Simulation summary

| crystal | space group | case | functional | remark | ΔE relative to the Pmm2 ordered structure (44% unlike pairs) [meV/atom] |
|---|---|---|---|---|---|
| AlGaNAs | Pmm2 | Pmm2 order with 67% unlike pairs | LDA | doubtful: it includes the strain energy of another functional's geometry | -4.632 |